First-principles data

1. Ag3LiCd2 [P-3m1]: DFT-LDA mean atomic volume 16.6 Å3/atom